Simulation summary

## Ru3Pd3Al5Sn (space group Cmm2), -1% biaxial strain in the (001) plane
r2SCAN results
volume: 14.1 Å³ per atom

## PbLi2GeSe4 (space group I-42m)
mBEEF results
remark: doubtful: it relaxed to a cell whose proportions differ from the given one's by over 8%
calculated direct band gap: 2.175 eV